Computed values

Task: estimate the PET-MAD-S 1.6 (machine-learned potential) result for hexagonal GaP (+3% biaxial strain in the (11-20) plane).
Answer: softest optical mode frequency at q = 0 (negative if unstable) 86.69 1/cm

Q: What does PBE give for MgCdSSe (P3m1)?
A: The softest optical mode frequency at q = 0 (negative if unstable) is 58.34 1/cm, the average high-frequency dielectric constant is 5.438 and the zero-frequency electronic refractive index (directional average) is 2.332.

Q: What does SevenNet-l3i5 (machine-learned potential) give for Ca2MnO6Ti (Fm-3m) (remark: not the ground state)?
A: The softest optical mode frequency at q = 0 (negative if unstable) is -201.9 1/cm.

Task: estimate the PBEsol result for Mg2O3Zn (P-3m1) (-0.8% uniaxial strain along [0001]).
Answer: softest optical mode frequency at q = 0 (negative if unstable) 141.4 1/cm, average high-frequency dielectric constant 3.789, zero-frequency electronic refractive index (directional average) 1.946 and Δn (ne − no) -0.026

Task: estimate the PBE result for ordered Ga0.5Al0.5Sb (P3m1) (-4.5% biaxial strain in the (11-20) plane).
Answer: softest optical mode frequency at q = 0 (negative if unstable) 30.73 1/cm

Task: estimate the MS2 result for A-La2O3 (-2.4% biaxial strain in the (0001) plane).
Answer: softest optical mode frequency at q = 0 (negative if unstable) 101.0 1/cm

Q: What does PET-OMAD-S (machine-learned potential) give for KO3PdY (Imm2)?
A: The softest optical mode frequency at q = 0 (negative if unstable) is -103.3 1/cm.

Task: estimate the PET-OMat-S (machine-learned potential) result for H2Na5P6Sb5 (Cm).
Answer: softest optical mode frequency at q = 0 (negative if unstable) 44.33 1/cm

Task: estimate the vdW-DF result for cubic SrTiO3 (Pm-3m) (-1% uniaxial strain along [001]).
Answer: softest optical mode frequency at q = 0 (negative if unstable) -182.6 1/cm

Q: What does PET-OMAD-S (machine-learned potential) give for ordered Ga0.5Al0.5P (P3m1) (at 8 GPa)?
A: The softest optical mode frequency at q = 0 (negative if unstable) is 53.59 1/cm.

Task: estimate the PBEsol result for GeSnO4 (P63mc).
Answer: softest optical mode frequency at q = 0 (negative if unstable) -143.6 1/cm, average high-frequency dielectric constant 2.557, zero-frequency electronic refractive index (directional average) 1.599 and Δn (ne − no) 0.000

Task: estimate the MACE-MPA-0 (machine-learned potential) result for AgLiS (F-43m).
Answer: softest optical mode frequency at q = 0 (negative if unstable) 126.4 1/cm

Q: What does PBEsol give for D019 GaTi3 (P63/mmc)?
A: The softest optical mode frequency at q = 0 (negative if unstable) is 135.0 1/cm.

Q: What does PBE give for zinc-blende GeC (F-43m) (+3.6% uniaxial strain along [111])?
A: The softest optical mode frequency at q = 0 (negative if unstable) is 595.8 1/cm, the average high-frequency dielectric constant is 8.421, the zero-frequency electronic refractive index (directional average) is 2.902 and the Δn (ne − no) is 0.130.

Task: estimate the SevenNet-l3i5 (machine-learned potential) result for wurtzite AlN (-0.8% biaxial strain in the (0001) plane).
Answer: softest optical mode frequency at q = 0 (negative if unstable) 234.0 1/cm

Task: estimate the PBEsol result for ordered Cd0.25Zn0.75O (P-43m).
Answer: softest optical mode frequency at q = 0 (negative if unstable) 95.43 1/cm

Task: estimate the PET-OMAD-S (machine-learned potential) result for Cu2N2Zr (P-3m1).
Answer: softest optical mode frequency at q = 0 (negative if unstable) 107.4 1/cm

Task: estimate the r2SCAN result for a 2D form of Bi2STe2.
Answer: softest optical mode frequency at q = 0 (negative if unstable) 33.75 1/cm

Q: What does PBE give for ordered In0.5Ga0.5As (P3m1)?
A: The softest optical mode frequency at q = 0 (negative if unstable) is 45.06 1/cm.

Q: What does non-SCC DFTB (tight binding) give for high cristobalite (O2Si) (+0.5% biaxial strain in the (111) plane)?
A: The softest optical mode frequency at q = 0 (negative if unstable) is -93.49 1/cm.

Task: estimate the PBEsol result for NaZnAs (P4/nmm) (+1.5% biaxial strain in the (001) plane).
Answer: softest optical mode frequency at q = 0 (negative if unstable) 51.96 1/cm

Task: estimate the PBEsol result for ordered SrZr0.5Ti0.5O3 (I4/m) (-1% uniaxial strain along [001]).
Answer: softest optical mode frequency at q = 0 (negative if unstable) -61.97 1/cm, average high-frequency dielectric constant 5.362, zero-frequency electronic refractive index (directional average) 2.316 and Δn (ne − no) 0.028

Task: estimate the MACE-MPA-0 (machine-learned potential) result for N2NbSi (P3m1).
Answer: softest optical mode frequency at q = 0 (negative if unstable) 163.6 1/cm

Task: estimate the PET-MAD-S 1.6 (machine-learned potential) result for Al3C3La (P63/mmc).
Answer: softest optical mode frequency at q = 0 (negative if unstable) -94.58 1/cm

Q: What does PET-MAD-S 1.6 (machine-learned potential) give for ordered In0.5Ga0.25Al0.25Sb (Pmm2)?
A: The softest optical mode frequency at q = 0 (negative if unstable) is 44.68 1/cm.

Task: estimate the PET-MAD-S 1.6 (machine-learned potential) result for ordered YIn1.5Ga0.5N3 (Cm).
Answer: softest optical mode frequency at q = 0 (negative if unstable) 74.15 1/cm

Task: estimate the PBE result for cubic BaO3Zr (at 6 GPa).
Answer: softest optical mode frequency at q = 0 (negative if unstable) 110.0 1/cm

Q: What does PBE+U give for ordered PbHf0.5Ti0.5O3 (Fm-3m)?
A: The softest optical mode frequency at q = 0 (negative if unstable) is -118.3 1/cm.

Task: estimate the AM05 result for CuNaSc2Te4 (P4/mmm).
Answer: softest optical mode frequency at q = 0 (negative if unstable) -59.19 1/cm

Task: estimate the PET-OMAD-S (machine-learned potential) result for BaSrTi2O6 (P4/mmm) (-0.75% uniaxial strain along [001]).
Answer: softest optical mode frequency at q = 0 (negative if unstable) -138.3 1/cm

Task: estimate the SevenNet-l3i5 (machine-learned potential) result for Cr2MoN5Ti2 (R3m).
Answer: softest optical mode frequency at q = 0 (negative if unstable) -36.56 1/cm

Q: What does PBE+D3(BJ) give for TiS2 (P-3m1) (+3% biaxial strain in the (0001) plane)?
A: The softest optical mode frequency at q = 0 (negative if unstable) is 137.4 1/cm.